Computed values

## RuCo2NiSi8 (space group P4/mmm), Au incorporated on the Co sublattice, 1 out of 4
GGA-PBEsol results
mean density of states in a window of roughly ±0.4 eV centred on E_F: 0.294 states/eV per atom

## ScSn2 (space group I4_1/amd)
GGA-PBE results
mean density of states in a window of roughly ±0.4 eV centred on E_F: 0.497 states/eV per atom